First-principles data

monoclinic zirconia in P21/c, magnesium-carbon pair (MgZr–CO), charge +1, spin 1/2, on the O site with 3 Zr at a mean 2.09 Å, about C1 symmetry, nucleus: Zr with 7 O at 2.10 to 2.20 Å, 3.36 Å from the atom with the most spin by DD-PBE0 on HSE06 geometries (remark: this charge is never the stable one) → ⁹¹Zr quadrupole coupling constant CQ -30.0 MHz, integrated spin magnetization in the atom's Voronoi volume 0.010 electrons
one more Cl atom on CoAl(110) with Al/Co termination and 7.7 Cl per nm² already adsorbed, 0.91 nm² cell by rev-vdW-DF2 → sum of net atomic Bader charges over the adsorbate -0.70 e, ΔWF on adsorption 0.06 eV, harmonic ν_max of the adsorbate 230 1/cm
polar Pca2_1 Hf0.5Zr0.5O2(111) slab between the (0001) faces of two ruthenium electrodes shorted together, 6 cation planes thick, ordered alloy, hcp Ru strained to fit the film, abrupt single-domain model, polarization counted from cubic fluorite, with Sr in place of all the outermost cations and 1 O removed for each outermost cation at its top interface, polarized toward the top interface by PBEsol on r²SCAN+rVV10 geometries (remark: not checked against measurements; rough, as the potential in the film isn't linear) → through-thickness electric field in the film (positive along P, negative against it) 6.7 MV/cm
α-alumina in R-3c, copper-nitrogen pair (Cu_i–N_O), charge +1, spin 1/2, about C1 symmetry, nucleus: N with 4 Al at 1.88 to 2.00 Å and 1 Cu at 1.90 Å, part of the defect, 1.9 Å from the atom with the most spin by HSE06 hybrid DFT → ¹⁴N isotropic hyperfine coupling constant 13.4 MHz, dipolar hyperfine coupling T of ¹⁴N (A∥ = A_iso + 2T) 9.08 MHz, quadrupolar coupling constant CQ for nitrogen-14 1.90 MHz, quadrupolar asymmetry parameter ηQ 0.54, integrated spin magnetization in the atom's Voronoi volume 0.164 electrons, s-projected spin magnetization within the atom's PAW sphere 0.007 electrons
clean Si(100)-p(2×2) with buckled dimers, C atom (in C5H5; bonded to H and 2 C; C-C 1.42 Å) of the adsorbed product of the step MgCp2 → Mg(C5H5)* + C5H5*, coverage 0.85 per nm² by HSE06 ΔSCF on r²SCAN+rVV10 geometries (remark: not checked against measurements; the product may have lower forms; less sure, as electrons probably drifted into a level that the hole pulls down) → C 1s core-level shift with respect to C bound to H, 2 C and Mg in gas-phase magnesocene -0.42 eV
4H-SiC in P63mc, Cl on C's site next to vanadium (V, which isn't a vacancy) on Si's site, 4H polytype, charge +3, spin 1/2, on the quasi-cubic site of C and the quasi-cubic site of Si, about Cs symmetry, nucleus: Si with 4 C at 1.87 to 1.90 Å, 3.21 Å from the atom with the most spin, mean of 2 alike by PBEsol on HSE06 geometries → integrated spin magnetization in the atom's Voronoi volume 0.004 electrons
bare (0001) β-Si3N4, C atom (in CHF; bonded to H and F, and to N of the surface) of reacted CHF3 (split into CHF (on N) and 2 × F (on Si)), coverage 0.67 per nm² by HSE06 ΔSCF on r²SCAN+rVV10 geometries (remark: its lab check passed, but had no case like this; the surface is metastable, as it has a lower form; other products may be lower; less sure, as electrons probably drifted into a level that the hole pulls down) → EB(C 1s) (adsorbate-free surface E_vac = 0, calibrated to one experimental line) 294.63 eV
Ga2O3 in the amorphous state, Ga atom (bonded to 5 O; to 6 O without the defect; 2.95 Å from the defect) at interstitial H (charge -1; as a hydroxyl; nearest metals Ga at 2.3 Å, Ga at 2.5 Å, Ga at 2.7 Å, Ga at 2.8 Å and Ga at 3.0 Å) by LAK on r²SCAN geometries (remark: such values missed their lab check; a learned potential made the glass; metals trap two of the electrons; includes a lasting rearrangement of the glass) → C_Q(⁷¹Ga) 11.7 MHz
amorphous oxide of In and Zn in the atomic ratio 1:3, O atom (neighbours Zn at 1.95 Å (which has 4 O), Zn at 1.97 Å (4 O), Zn at 2.08 Å (5 O), Zn at 2.12 Å (5 O)), defect-free, quenched sample 7, rearranged to a lower form, 1 eV broadening, energy scale calibrated to ZnO's measured peak by LAK with a full core hole on r²SCAN geometries (remark: not checked against measurements; a learned potential made the glass) → O K-edge absorption intensity at the top of peak 1 of 2 (as a cross section) 0.96 Mb, X-ray absorption cross-section σ at the 2nd of 2 O K-edge peaks 0.63 Mb
the aqueous conversion of [Hf(C8H4O4)(OH)2(H2O)3] (distorted pentagonal bipyramidal, singlet, ligand bound by 2 carboxyl O) to [Hf(C8H5O4)(OH)3(H2O)2] (octahedral, singlet, ligand bound by 1 carboxyl O, protonated at carboxyl O), balanced by liquid water; ligand, in any protonation state: phthalate by ωB97M-V/SMD//B3LYP-D4 with no outer waters (remark: not checked against measurements) → standard Gibbs energy change at 25 °C 1.6 kJ/mol
TaI5 + Si2Cl6 → Ta(SiCl3)I4 + SiCl3I (silylation, gas phase) by PW6B95-D3(BJ)//ωB97X-D3(BJ) (remark: not checked against measurements) → activation enthalpy ΔH‡ at 298 K for the singlet pathway from isolated reactants 147.5 kJ/mol
hexagonal lanthanum oxide, strontium-silicon pair (SrLa–SiLa), charge 0, C1 but nearly Cs symmetry, local vibrational mode: the 3rd highest of 4, mainly a stretch of O-Si by PBEsol at r²SCAN's lattice (remark: its lab check passed, but had no case like this) → mode frequency (harmonic) 783 1/cm